Q: What does HSE06+D3 give for InCl (indium chloride) (space group Cmcm)?
A: The theoretical energy band gap is 1.39 eV.

Q: What does DD-r2SCANH with spin-orbit coupling give for AgAuSc2O4 (silver gold scandium oxide) (space group P2/m)?
A: The theoretical energy band gap is 3.43 eV.

Task: estimate the r2SCANh result for Ag12GaIr11S24 (silver gallium iridium sulfide) (space group P-3m1).
Answer: theoretical energy band gap 1.89 eV

Q: What does HSE06 give for Cs7InAs8S16 (space group P1)?
A: The theoretical energy band gap is 2.25 eV.